| Crystal | Space group | Theory | Result |
|---|---|---|---|
| ZnSCl<sub>2</sub> | C2 | DFT (r2SCAN) | density 2.29 g/cm³; energy above competing phases 12 meV/atom; cohesive energy 2.76 eV/atom |
| Cs4ZrTiAs4 | I-4 | DFT (r2SCAN) | density 4.45 g/cm³; cohesive energy 3.20 eV/atom |
| Hg<sub>5</sub>Ga<sub>16</sub>Ge<sub>3</sub>As<sub>24</sub> | Pmm2 | DFT (r2SCAN) | density 6.02 g/cm³; energy above competing phases 55 meV/atom; cohesive energy 2.93 eV/atom; states at Fermi level 0.21 per eV per atom |
| Bi4As2Se3 | P-3m1 | r2SCAN+rVV10 | density 8.04 g/cm³; energy above competing phases 29 meV/atom; cohesive energy 2.93 eV/atom |
| Y7AlW8O32 | Fmm2 | r2SCAN+U | density 7.33 g/cm³; energy above competing phases 79 meV/atom |
| Mg<sub>4</sub>Zr<sub>5</sub> | P6<sub>3</sub>mc | DFT (r2SCAN) | density 4.47 g/cm³; energy above competing phases 55 meV/atom; cohesive energy 3.89 eV/atom; states at Fermi level 0.89 per eV per atom |
| Ag<sub>7</sub>Au<sub>11</sub>In<sub>2</sub> | Pmm2 | DFT (r2SCAN) | density 14.74 g/cm³; energy above competing phases 7 meV/atom; cohesive energy 3.23 eV/atom; states at Fermi level 0.26 per eV per atom |
| Cs2TiTe3 | C2/m | r2SCAN+rVV10 | density 4.28 g/cm³; energy above competing phases 22 meV/atom; cohesive energy 3.46 eV/atom |
| Mo<sub>4</sub>ZnSnB<sub>4</sub> | I-42m | DFT (r2SCAN) | density 8.09 g/cm³; cohesive energy 5.57 eV/atom; states at Fermi level 0.335 per eV per atom |
| SrThW4Si4C2 | P4/mmm | DFT (r2SCAN) | density 10.12 g/cm³; energy above competing phases 41 meV/atom; cohesive energy 6.47 eV/atom; states at Fermi level 0.39 per eV per atom |
| Hf<sub>6</sub>Ga<sub>2</sub>Pb<sub>3</sub>C<sub>3</sub> | R-3m | DFT (r2SCAN) | density 11.64 g/cm³; energy above competing phases 36 meV/atom; cohesive energy 6.04 eV/atom; states at Fermi level 0.26 per eV per atom |
| Pt<sub>2</sub>AlSi | Pmn2<sub>1</sub> | DFT (r2SCAN) | density 12.12 g/cm³; energy above competing phases 13 meV/atom; cohesive energy 5.81 eV/atom; states at Fermi level 0.18 per eV per atom |